First-principles data

bare Al(111), band of the symmetric C-H stretch of CH3 bonded to N (one mode per cell) at the reacting site after the step SiMe3(NMe2) → SiMe3* + NMe2*, 1.1 nm² cell | r2SCAN+rVV10 (remark: the product may have lower forms) | mean length of the stretching bonds: 1.104 Å | Cartesian force constant between the bond's two atoms (along the bond): 26.6 eV/Å²
Ge(100)-(2×1) with 0.5 ML SH and 0.5 ML H (one of each on every dimer, SH all on one side of the row), band of the S-H stretch of SH bonded to Ge and Hf (one mode per cell) at the reacting site after the step S-H* + HfCl4 → S-HfCl3* + HCl, lateral cell size 1.3 nm² | GGA-PBEsol (remark: the product may have lower forms) | mean length of the stretching bonds: 1.361 Å
SiO₂(101) (α-cristobalite, 4.9 single silanols/nm²), band of the Si-O stretch of OH bonded to Ru and Si (one mode per cell) at the reacting site after the step O-Ru(C5H5)(CO)2* + H2O → O-Ru(OH)(CO)2* + CpH (earlier: RuCpEt(CO)2 binds at O-H and loses Et as C2H6), lateral cell size 1.6 nm² | r2SCAN+rVV10 (remark: the product may have lower forms) | mean length of the stretching bonds: 1.675 Å | Cartesian force constant between the bond's two atoms (along the bond): 18.6 eV/Å²
hydroxylated monoclinic HfO2(-111), with 2.3 terminal OH and 2.3 bridging OH per nm², band of the W-O stretch of O bonded to three Hf and W (mixed with the symmetric Hf-O stretch of O bonded to three Hf and W; one mode per cell) at the reacting site after the step O-H* + WF6 → O-WF5* + HF, 1.3 nm² cell | rev-vdW-DF2 (remark: other bonds also changed, which the equation doesn't show; the product may have lower forms) | mean length of the stretching bonds: 2.007 Å